Computed values

rev-vdW-DF2 predicts that the Ta_Ni defect at a site 5.2 Å under the (100) surface of ferromagnetically ordered Ni (remark: this method missed its lab check on pure metals) has an incorporation energy of Ta in place of Ni with respect to crystalline Ta and ferromagnetic crystalline Ni of -1.01 eV.
RPBE on rescaled rev-vdW-DF2 geometries predicts that nickel incorporated at one Sc lattice site 4.8 Å beneath the ScSi(010) surface (Sc-terminated) (axes labelled so that c < a < b) (remark: the same calculation in rev-vdW-DF2 missed its lab check on pure metals) has a formation energy of substitutional Ni with respect to elemental solid Sc and ferromagnetic bulk Ni of 2.12 eV.
rev-vdW-DF2 gives substitutional Mn at a lattice site 3.9 Å below the stepped Ru(10-15) surface (remark: this method missed its lab check on pure metals) a substitutional defect formation energy E$_f$ (μ_Mn from the isolated atom, μ_Ru from the elemental solid) of -3.90 eV.
RPBE on rescaled rev-vdW-DF2 geometries gives Sc in place of one Ta atom 3.7 Å below the N-terminated ε-TaN(10-11) surface (remark: the same calculation in rev-vdW-DF2 missed its lab check on pure metals) a Sc-for-Ta substitution energy vs. solid scandium and tantalum of -1.18 eV.
RPBE on r2SCAN geometries predicts that amorphous Ni$_{50}$Ta$_{50}$ with one Ta atom replaced by Y (averaged over the different sites) (remark: not checked against measurements; a learned potential made the glass; only 2 sites gave a value) has a substitutional defect formation energy (bulk Y and bulk Ta reservoirs) of 1.32 eV.
RPBE on rescaled rev-vdW-DF2 geometries predicts that Mg in place of one Si atom 5.3 Å below the Si-terminated ZrSi2(021) surface (axes c < a < b) (remark: the same calculation in rev-vdW-DF2 missed its lab check on pure metals) has a Mg-for-Si substitution energy vs. solid magnesium and silicon of 1.20 eV.
BEEF-vdW on rescaled rev-vdW-DF2 geometries gives Sb-substituted C54-TiSi$_2$(131) (one Ti site, 0.6 Å below the Si/Ti-terminated surface) (a < b < c setting, Sb relaxes off-site) (remark: the same calculation in rev-vdW-DF2 missed its lab check on pure metals) a substitution energy E$_{sub}$ with SbH$_3$ gas minus 3/2 H$_2$ as the Sb reservoir and solid Ti as the Ti reservoir of 0.75 eV and a segregation energy ΔE$_{seg}$ referenced to a like site 4.6 Å beneath the surface (negative values favour this site) of -2.61 eV.
PBEsol on r2SCAN geometries gives amorphous W$_2$C with one W atom replaced by Zr (averaged over the different sites) (remark: not checked against measurements; a learned potential made the glass) a substitutional defect formation energy (bulk Zr and bulk W reservoirs) of -1.13 eV.
RPBE on r2SCAN geometries predicts that amorphous Ti$_{47}$N$_{33}$O$_{20}$ with one Ti atom replaced by Be (averaged over the different sites) (remark: not checked against measurements; a learned potential made the glass) has a substitutional defect formation energy (bulk Be and bulk Ti reservoirs) of 1.55 eV.
r2SCAN+rVV10 on rescaled rev-vdW-DF2 geometries predicts that substitutional Rh at a site 3.0 Å below the Mo(100) surface (remark: the same calculation in rev-vdW-DF2 missed its lab check on pure metals) has a Rh-for-Mo substitution energy vs. solid rhodium and molybdenum of 0.68 eV and a segregation energy ΔE$_{seg}$ referenced to a like site 4.6 Å beneath the surface (negative values favour this site) of 0.28 eV.
r²SCAN gives Pd on W's site in amorphous Ni55W45 (mean over sites) (remark: not checked against measurements; a learned potential made the glass; only 1 site gave a value) a substitutional defect formation energy (bulk Pd and bulk W reservoirs) of 0.35 eV.
RPBE on rescaled rev-vdW-DF2 geometries gives Pd in place of one Cu atom 3.5 Å below the Al-terminated θ-CuAl2(001) surface (remark: the same calculation in rev-vdW-DF2 missed its lab check on pure metals) a Pd-for-Cu substitution energy vs. solid palladium and copper of -1.21 eV.
BEEF-vdW on rescaled rev-vdW-DF2 geometries predicts that As in place of one Si atom 3.8 Å below the Co/Si-terminated CoSi2(110) surface (remark: the same calculation in rev-vdW-DF2 missed its lab check on pure metals) has a substitution energy E$_{sub}$ with AsH$_3$ gas minus 3/2 H$_2$ as the As reservoir and solid Si as the Si reservoir of 0.13 eV.
PBEsol on r2SCAN geometries gives amorphous W$_{50}$Si$_{20}$N$_{30}$ with one W atom replaced by Na (averaged over the different sites) (remark: not checked against measurements; a learned potential made the glass) a substitutional defect formation energy (bulk Na and bulk W reservoirs) of 1.74 eV.
RPBE on rescaled rev-vdW-DF2 geometries gives substitutional Ir at the Al site 4.3 Å below the Al/Rh-terminated RhAl(110) surface (remark: the same calculation in rev-vdW-DF2 missed its lab check on pure metals) an Ir-for-Al substitution energy vs. solid iridium and aluminum of 3.51 eV.
r2SCAN+rVV10 on rescaled rev-vdW-DF2 geometries predicts that Si/Ti-terminated TiSi(210) with one outermost Si atom replaced by P (b < c < a setting) (remark: the same calculation in rev-vdW-DF2 missed its lab check on pure metals) has a substitution energy E$_{sub}$ with PH$_3$ gas minus 3/2 H$_2$ as the P reservoir and solid Si as the Si reservoir of -1.46 eV and a segregation energy ΔE$_{seg}$ referenced to a like site 5.0 Å beneath the surface (negative values favour this site) of -0.76 eV.
r2SCAN+rVV10 on rescaled rev-vdW-DF2 geometries predicts that Rh substituting for one Mo atom at a depth of 2.4 Å in Si-terminated Mo$_3$Si(110) (remark: the same calculation in rev-vdW-DF2 missed its lab check on pure metals) has a Rh-for-Mo substitution energy vs. solid rhodium and molybdenum of 0.33 eV and a segregation energy ΔE$_{seg}$ referenced to a like site 4.1 Å beneath the surface (negative values favour this site) of -0.30 eV.
BEEF-vdW on rescaled rev-vdW-DF2 geometries gives Pd in place of one Si atom 3.1 Å below the Si-terminated PtSi(011) surface (axes b < a < c) (remark: the same calculation in rev-vdW-DF2 missed its lab check on pure metals) a Pd-for-Si substitution energy vs. solid palladium and silicon of 0.84 eV and a segregation energy ΔE$_{seg}$ referenced to a like site 5.1 Å beneath the surface (negative values favour this site) of 0.01 eV.
PBEsol on r2SCAN geometries predicts that amorphous Ni$_{55}$W$_{45}$ with one Ni atom replaced by Nb (averaged over the different sites) (remark: not checked against measurements; a learned potential made the glass) has a substitutional defect formation energy (bulk Nb and bulk Ni reservoirs) of 0.53 eV.
rev-vdW-DF2 gives Pd substituting for one Si atom in the outermost layer of the Mo/Si-terminated tetragonal MoSi$_2$(110) surface (remark: this method missed its lab check on pure metals) a Pd-for-Si substitution energy vs. solid palladium and silicon of -0.29 eV and a segregation energy ΔE$_{seg}$ referenced to a like site 4.5 Å beneath the surface (negative values favour this site) of -2.55 eV.
RPBE on rescaled rev-vdW-DF2 geometries predicts that a single Sn-for-Al substitution in the terminating Al plane of NiAl(100) (remark: the same calculation in rev-vdW-DF2 missed its lab check on pure metals; the clean slab may be magnetic) has a Sn-for-Al substitution energy vs. α-Sn(s) and Al(s) of -0.20 eV.
r2SCAN+rVV10 on rescaled rev-vdW-DF2 geometries gives the (110) face of copper with one rhodium atom incorporated substitutionally in its first atomic layer (remark: the same calculation in rev-vdW-DF2 missed its lab check on pure metals) a Rh-for-Cu substitution energy vs. solid rhodium and copper of 0.57 eV and a segregation energy ΔE$_{seg}$ referenced to a like site 3.7 Å beneath the surface (negative values favour this site) of 0.64 eV.
r²SCAN predicts that amorphous NbN with one Nb atom replaced by Ga (averaged over the different sites) (remark: not checked against measurements; a learned potential made the glass) has a substitutional defect formation energy (bulk Ga and bulk Nb reservoirs) of 2.28 eV.
BEEF-vdW on rescaled rev-vdW-DF2 geometries predicts that substitutional Ir at a site 2.2 Å below the Ta(110) surface (remark: the same calculation in rev-vdW-DF2 missed its lab check on pure metals) has an Ir-for-Ta substitution energy vs. solid iridium and tantalum of -1.35 eV and a segregation energy ΔE$_{seg}$ referenced to a like site 4.6 Å beneath the surface (negative values favour this site) of 0.48 eV.